DFT results

the bond scission of adsorbed AlH<sub>2</sub>F that gives AlH<sub>2</sub>* and F* on molybdenum (110) was studied in RPBE//rev-vdW-DF2, where its reaction barrier measured from the adsorbed reactant equals 1.19 eV and its saddle-point energy with respect to the gaseous reactant equals -1.36 eV.

Within RPBE//rev-vdW-DF2, the bond scission of adsorbed CHCHO that gives C<sub>2</sub>H<sub>2</sub>* and O* on rhodium (111) is found to have a reaction barrier measured from the adsorbed reactant of 1.41 eV.

Within RPBE//rev-vdW-DF2, the reaction Al(Me-amd)Cl* → Al(Me-amd)* + Cl* on Al-terminated RuAl(100) (Me-amd: N,N'-dimethylacetamidinate) is found to have a reaction barrier measured from the adsorbed reactant of 0.51 eV.

Within r2SCAN+rVV10//rev-vdW-DF2, the reaction CHNH* → CNH* + H* on Hf/N-terminated HfN(100) (remark: the same calculation in rev-vdW-DF2 missed its lab check; the program warned about an electronic state) is found to have a reaction barrier measured from the adsorbed reactant of 1.04 eV.

Within optB88-vdW//rev-vdW-DF2, the reaction SiHF2* → SiF2* + H* on Si/Ti-terminated C54-TiSi2(131) (axes a < b < c) (remark: the same calculation in rev-vdW-DF2 missed its lab check) is found to have a reaction barrier measured from the adsorbed reactant of 0.59 eV.

the surface reaction CHOH_ads → CH_ads + OH_ads at the Ni/Si-terminated (111) surface of NiSi was studied in rev-vdW-DF2 (remark: this method missed its lab check), where its reaction barrier measured from the adsorbed reactant equals 0.09 eV.

the reaction CH2CNHCH* → CH2CNHC* + H* on Co/Si-terminated CoSi(100) was studied in optB88-vdW//rev-vdW-DF2 (remark: the same calculation in rev-vdW-DF2 missed its lab check), where its reaction barrier measured from the adsorbed reactant equals 0.98 eV.

Within RPBE//rev-vdW-DF2, the MoSi<sub>2</sub>(110) surface step CH<sub>3</sub>CH<sub>2</sub>CH<sub>3</sub>(a) → CH<sub>3</sub>CHCH<sub>3</sub>(a) + H(a) (tetragonal phase, Mo/Si-terminated) (remark: the reactant is unbound in this method, so this means little) is found to have a reaction barrier measured from the adsorbed reactant of 1.28 eV.

the reaction HCOOH* → HCO* + OH* on Ru(0001) precovered with 1.3 PhEt per nm² (1.59 nm² cell, PhEt: ethylbenzene) was studied in rev-vdW-DF2 (remark: this method missed its lab check on clean surfaces' barriers), where its reaction barrier measured from the adsorbed reactant equals 0.18 eV.

Within RPBE//rev-vdW-DF2, Al(CH<sub>3</sub>CH(CH<sub>2</sub>)CH<sub>3</sub>)3* → Al(CH<sub>3</sub>CH(CH<sub>2</sub>)CH<sub>3</sub>)2* + CH<sub>3</sub>CH(CH<sub>2</sub>)CH<sub>3</sub>* on the Al/Ni-terminated NiAl(110) surface (remark: the reactant is unbound in this method, so this means little) is found to have a reaction barrier measured from the adsorbed reactant of 0.24 eV.

Within optB88-vdW//rev-vdW-DF2, the bond scission of adsorbed CH<sub>2</sub>C(CH)OH that gives CH<sub>2</sub>C(CH)O* and H* on nickel (111) (remark: the same calculation in rev-vdW-DF2 missed its lab check) is found to have a reaction barrier measured from the adsorbed reactant of 0.97 eV.

the reaction Ir(EtCp)(chd)* → Ir(EtCp)* + chd* on Ir(111) (chd: 1,3-cyclohexadiene) was studied in rev-vdW-DF2 (remark: this method missed its lab check; the path may rise further; only an estimate, as no saddle converged), where its reaction barrier measured from the adsorbed reactant equals 0.64 eV and its saddle-point energy with respect to the gaseous reactant equals -0.65 eV.

Within optB88-vdW//rev-vdW-DF2, the dissociation of adsorbed BBB into adsorbed B2 and adsorbed B on the Ru/Si-terminated (110) surface of CsCl-type RuSi (remark: the same calculation in rev-vdW-DF2 missed its lab check; the surface itself rearranges; the saddle has no imaginary mode on a rigid slab) is found to have a reaction barrier measured from the adsorbed reactant of 1.29 eV.

surface decomposition of CH<sub>2</sub>N* to HCN* + H* on the Si termination of CoSi<sub>2</sub>(111) was studied in rev-vdW-DF2 (remark: this method missed its lab check), where its reaction barrier measured from the adsorbed reactant equals 1.20 eV.

the fragmentation of adsorbed CH<sub>3</sub>NH<sub>2</sub> into CH<sub>3</sub> and NH<sub>2</sub> adspecies on Si-terminated TaSi<sub>2</sub>(10-12) was studied in RPBE//rev-vdW-DF2, where its reaction barrier measured from the adsorbed reactant equals 1.68 eV and its saddle-point energy with respect to the gaseous reactant equals 1.26 eV.

CHNH<sub>2</sub>* decomposition to NH<sub>2</sub>* + CH* on an Si-terminated IrSi(011) slab with axes labelled so that b < a < c was studied in rev-vdW-DF2 (remark: this method missed its lab check), where its reaction barrier measured from the adsorbed reactant equals 0.52 eV.

Within r2SCAN+rVV10//rev-vdW-DF2, surface decomposition of CH<sub>2</sub>C* to CHC* + H* on the Al termination of Al<sub>3</sub>Ti(110) (remark: the same calculation in rev-vdW-DF2 missed its lab check) is found to have a reaction barrier measured from the adsorbed reactant of 1.26 eV.

CNH<sub>2</sub>* → NH<sub>2</sub>* + C* on the Ni-terminated δ-Ni<sub>2</sub>Si(100) surface (b < a < c) was studied in rev-vdW-DF2 (remark: this method missed its lab check; the surface itself rearranges), where its reaction barrier measured from the adsorbed reactant equals 1.32 eV.